Simulation summary

Nb1 Pd1 Sn1 (F-43m), wavelength: 633, thickness: 10
functional: PBEsol
smallest principal value of ħω_p: 3.33 eV
ωp,mid/ωp,max (principal values): 1
R at 633 nm: 61 %
Q_LSP (−ε′/ε″) at 633 nm: 0.00
lightness index L*: 83
color coordinate a*: -2